MACE-MPA-0 (machine-learned potential) gives Pt₂SrGe (P6₃/mmc) (remark: without LO-TO splitting) a top zone-centre optical mode of 200 cm⁻¹.